Computed values

3C-silicon carbide, chromium atom occupying a carbon lattice site, q = +1, 2S = 3, relaxed to a structure like Cr_i + adjacent vacancy by r²SCAN + T-matrix (remark: not checked against measurements; the defect's scattering is probably a little low; a weak resonance can come from the cell's size; leaves out scattering by the defect's spin or reorientation) => phonon-scattering resonance frequency f_res 4.2 THz